clean GaN(10-10), reaction MoO2Cl2 → MoO2Cl* + Cl* (dissociative adsorption), 0.99 nm² cell; r2SCAN+rVV10; length of the new Mo-N bond in the product 2.31 Å; length of the new Cl-Ga bond in the product 2.15 Å
amorphous Si3N4 with 4.3 NH2 and 4.3 NH per 100 Å² of surface, reaction MoF6 → MoF5* + F* (opening one of the surface's Si-N bonds), 1.16 nm² cell; r2SCAN+rVV10 (remark: its edge-sharing tetrahedra may be unusually reactive; one patch of a glass that a learned potential made; the slab has a lower form); length of the new Mo-N bond in the product 1.88 Å; length of the new F-Si bond in the product 1.60 Å